Q: What does transition-state theory on rev-vdW-DF2//r2SCAN+rVV10 (no better than guessing on published processes) give for the initial uptake of bis(ethylcyclopentadienyl)ruthenium after the inhibitor acetic acid (100 Pa; a full layer wherever it stays) on clean Cu(111) vs. SiOCH modelled as methylated a-SiO2 with 2.8 Si-CH3/nm² and 1.4 OH/nm² (precursor at 10 Pa) (remark: this method missed its lab check on sticking probabilities; first steps on ideal surfaces, not a film's selectivity; one patch of a glass that a learned potential made; the slab may have a lower form; this approach missed its lab check on selectivity; uptake on Cu(111) is rough)?
A: The log10 of the uptake rate on Cu(111) over that on SiOCH (150 °C) is -23.8 and the log10 of the uptake rate on Cu(111) over that on SiOCH (250 °C) is -20.2.